First-principles data

At the one-shot HSE06 on r2SCAN+rVV10 orbitals and geometries level, a freestanding ZrO₂ membrane with (010) faces and 6 cation layers, derived from the polar oIII polymorph (Pca2_1) (polarization along c, 2×1 supercell, unpassivated, 1 Ti on Zr sites per 54 Å², in the surface cation layer) (remark: not checked against measurements) shows an E_sol vs. TiO₂ (rutile, consumed) and ZrO₂ (monoclinic, released) of -0.500 eV per Ti.
At the LDA on r2SCAN+rVV10 geometries level, a vacuum-separated HfO₂ (111) slab containing 6 cation layers and constructed from the monoclinic structure (space group P21/c) (bare surfaces, 1 Ti at Hf sites per 49 Å² cell, dopants in the cation layer just below the surface) (remark: not checked against measurements) shows an E_sol vs. TiO₂ (rutile, consumed) and HfO₂ (monoclinic, released) of 0.122 eV per Ti and a doping-induced shift of the dopant-side vacuum level relative to the far-side vacuum level of 0.11 eV.